First-principles data

Task: estimate the r2SCAN on HSE06 geometries result for Ge on P's site in zinc-blende GaP in F-43m (charge 0, spin 1/2, about C1 symmetry, nucleus: P with 4 Ga at 2.36 to 2.39 Å, 3.8 Å from the atom with the most spin) (remark: sensitive to the k-mesh).
Answer: net spin on the atom (in its Voronoi cell) 0.054 electrons

Q: What does DFT-HSE06 give for the (Al_{La}–V_{O}) defect complex in hexagonal La2O3 (charge -1, spin 1/2, on the O site with 4 La at a mean 2.39 Å, about Cs symmetry, nucleus: La with 7 O at 2.36 to 2.83 Å, 3.79 Å from the atom with the most spin, mean of 2 alike) (remark: hardly checked against measurements for such a metal; the orbital term is left out, and may be large; the isotropic part lacks core polarization)?
A: The isotropic ¹³⁹La hyperfine coupling a is -6.80 MHz and the axial ¹³⁹La hyperfine coupling b (A∥ = a + 2b) is 1.42 MHz.

Task: estimate the DFT-HSE06 result for Nb on Zr's site in monoclinic ZrO2 in P21/c (charge 0, spin 1/2, about C1 symmetry, nucleus: Nb with 7 O at 2.00 to 2.27 Å, part of the defect and with the most spin) (remark: not checked against measurements).
Answer: quadrupole coupling eQVzz/h of ⁹³Nb 126 MHz and field-gradient asymmetry η 0.48

Q: What does DFT-r2SCAN give for β-Ga2O3 (C2/m) with B on 1.67% of the Ga sites (6.3×10²⁰ cm⁻³) (periodic array of neutral dopants, site beside 4 O, at the undoped r2SCAN lattice, site symmetry m, no spin-orbit coupling) (remark: not checked against measurements; another form is close in energy, and other methods may prefer it)?
A: The shift on doping of the lowest level into which the valence band edge splits is -0.091 eV, the spectral weight of the lowest level into which the valence band edge splits is 11 %, the shift on doping of the second-lowest level into which the valence band edge splits is 0.008 eV, the spectral weight of the second-lowest level into which the valence band edge splits is 77 %, the shift on doping of the third-lowest level into which the valence band edge splits is 0.126 eV and the spectral weight of the third-lowest level into which the valence band edge splits is 7 %.

Q: What does HSE06 (partly with r2SCAN force constants) + T-matrix give for interstitial Na in BN in F-43m (charge +1) (remark: not checked against measurements; the defect's scattering is probably a little low; a charged defect's resonance can depend on the cell's size)?
A: The lowest resonant phonon-scattering frequency (sharp or broad, from the scattering phase shifts) is 11 THz.

Q: What does LAK on r2SCAN geometries give for an In atom (bonded to 5 O; 3.60 Å from the defect) at interstitial H (charge +1; as a hydroxyl; nearest metals Ga at 2.5 Å, Ga at 2.5 Å, Ga at 3.3 Å, Zn at 3.4 Å and Ga at 3.5 Å) in amorphous mixed oxide of indium, gallium and zinc in the atomic proportions 1:3:2 (remark: such values missed their lab check, which had only other elements; a learned potential made the glass)?
A: The quadrupole coupling C_Q of ¹¹⁵In is -138 MHz.

Task: estimate the DFT-r2SCAN result for BP (space group F-43m) doped with C to 1.3×10²¹ cm⁻³ (3.12% substitution of P) (periodically doped with neutral impurities, r2SCAN cell parameters from before doping, excluding SOC) (remark: not checked against measurements).
Answer: Fermi level below the valence band edge 0.351 eV and Fermi level below the conduction band edge 1.755 eV

Task: estimate the harmonic transition-state theory on optB88-vdW//rev-vdW-DF2 result for the reaction SiH2Cl2* → SiHCl2* + H* on Si-terminated MnP-type RhSi(011) (axes b < a < c) precovered with 4.4 CH2CHCH2 per nm² (lateral cell area: 1.58 nm²) (remark: the same calculation in rev-vdW-DF2 missed its lab check on clean surfaces' barriers; the layer rearranges into a higher form than its reference, and a lower one may exist; DFT didn't follow the whole path).
Answer: log10 of the forward rate constant in s⁻¹ (200 °C) -3.0, log10 of the forward rate constant in s⁻¹ (300 °C) -0.5, log10 of the forward rate constant in s⁻¹ (400 °C) 1.3, log10 of the backward rate constant in s⁻¹ (300 °C, per site at unit coverages) -0.3 and log10 of the reaction probability per collision from the gas (300 °C, if the layer doesn't block it) -12.1

Task: estimate the DFT-r2SCAN result for an O atom (bonded to 1 In, 1 Ga and 1 Zn; 2.78 Å from the defect) at an O vacancy (charge +2; the missing O was bonded to 2 In and 2 Zn; nearest metals In at 2.0 Å, In at 2.2 Å, Zn at 2.6 Å, Zn at 2.9 Å and Zn at 3.1 Å) in amorphous mixed oxide of indium, gallium and zinc in the atomic proportions 3:1:1 (remark: not checked against measurements; a learned potential made the glass; includes a lasting rearrangement of the glass; without the cell's charged background, about 0.2 eV higher per unit of positive charge; with the core hole its sign may differ).
Answer: initial-state O 1s binding-energy shift (relative to its element's mean in the defect-free film) -0.11 eV and initial-state O 1s binding-energy shift (relative to the same atom without the defect) 0.45 eV

Q: What does HSE06 ΔSCF give for a Ge atom (bonded to 2 Si at 2.41 to 2.49 Å and 1 Ge at 2.47 Å; 2.0 Å from the defect's centre; 6.2 Å into the Si0.5Ge0.5 from the interface) at a Ge vacancy (charge -1; spin moment 1 μB; 4.9 Å into the Si0.5Ge0.5 from the interface) in a stack of pseudomorphic Si0.5Ge0.5 on Si(001) (remark: atoms' shifts narrowly missed their lab check; one small model of the interface; the mean of any spin-split line)?
A: The core-level Ge 2p binding-energy shift (relative to the same atom without the defect) is -0.82 eV.

Task: estimate the LAK on r2SCAN geometries result for an In atom (bonded to 6 O at 2.10 to 2.40 Å) in amorphous mixed oxide of indium, gallium and zinc in the atomic proportions 4:1:1 (pristine, quenched model 5) (remark: such values missed their lab check, which had only other elements; a learned potential made the glass).
Answer: quadrupole coupling C_Q of ¹¹⁵In -113 MHz

Task: estimate the RPBE//rev-vdW-DF2 result for the reaction Ni(tmeda)Cl2* → NiCl2* + tmeda* on Ni/Si-terminated NiSi(111) precovered with 2.6 Si per nm² (1.54 nm² cell, tmeda: tetramethylethylenediamine) (remark: an adsorbed state may be short-lived; the saddle has no imaginary mode on a rigid slab; the surface itself rearranges; DFT didn't follow the whole path; may be bound too weakly, as this method favours another spin; further bonds break past the saddle).
Answer: activation barrier from the adsorbed reactant 0.65 eV

Q: What does DFT-PBEsol give for polar orthorhombic Hf0.5Zr0.5O2 (space group Pca2_1) with 3.12% of the cations replaced by Sr and 3.12% by W (unstressed, disorder represented by a single Hf15Zr15SrWO64 quasirandom cell) (remark: not checked against measurements)?
A: The lattice constant a is 5.255 Å, the lattice constant b is 5.049 Å and the lattice constant c is 5.073 Å.

Task: estimate the PBE0-D3(BJ)/SMD//B3LYP-D4 result for the reaction of H3O⁺(aq) with the Ga2O3 model cluster Ga(OH)F(H2O)-OGa(OH)2(H2O) that hydrolyzes the Ga–O bond (extra explicit H2O: 3, etchant: 1 mol/L, reaction type: hydrolysis) (remark: this method missed its lab check; the change with temperature is unreliable; the metal has fewer neighbors than in many solids, so may react far more easily than its film; the metal may hold too few waters; ωB97M-V's barriers on metals are below measured ones; forms with a further bridge, which can be much lower, were left out).
Answer: log10 of the Eyring rate per bond in s⁻¹ (80 °C, 1 mol/L of etchant) 5.8 and log10 of the Eyring rate per bond in s⁻¹ (160 °C, 1 mol/L of etchant) 6.5

Task: estimate the r2SCAN on HSE06 geometries result for the (Be_{Ga}–V_{Ga}) defect complex in beta-Ga2O3 (charge -1, spin 1/2, on the Ga site with 4 O at a mean 1.84 Å and the Ga site with 6 O at a mean 2.00 Å, about C1 symmetry, nucleus: Ga with 5 O at 1.86 to 2.05 Å, 2.72 Å from the atom with the most spin) (remark: this charge is never the stable one; the ground state is unsure; the isotropic part lacks core polarization; in a test radical the isotropic part was over 25% off the all-electron value).
Answer: isotropic ⁶⁹Ga hyperfine coupling a -9.97 MHz and axial ⁶⁹Ga hyperfine coupling b (A∥ = a + 2b) 0.98 MHz

Task: estimate the DFT-HSE06 result for the (B_{Mg}–H_{i}) defect complex in periclase (MgO) (charge +1, spin 1/2, about Cs symmetry, nucleus: O with 5 Mg at 1.99 to 2.07 Å, 2.79 Å from the atom with the most spin, mean of 2 alike) (remark: this charge is never the stable one).
Answer: principal ¹⁷O hyperfine value (smallest in size) -15.2 MHz, principal ¹⁷O hyperfine value (middle in size) -15.2 MHz, principal ¹⁷O hyperfine value (largest in size) -28.1 MHz and core-polarization part of the isotropic ¹⁷O hyperfine coupling 3.05 MHz